Calculated properties

compound, case, method, remark, transition level above valence band of monoclinic ZrO2 (+1/0) [eV]
O vacancy near the interface of monoclinic ZrO2(001) on amorphous SiO2, "z = 1.9 Å into a-SiO2 (z = 0 at interface 2), bonding neighbors: 2 Si", TASK, one site in one model; a metastable level in HSE06; the same calculation in HSE06 missed its lab check, 0.75